First-principles data

1. EuI2 in Pbca, (001) surface, 8.1 Å film: DFT-HSE06 ionization potential 4.77 eV
2. In4Pd5Hf in P4/mmm, tetragonal, neutral In vacancy (next to 6 In and 8 Pd), supercell size: 40 atoms, reference: pure elements: PET-OMAD-S (machine-learned potential) formation energy 1.59 eV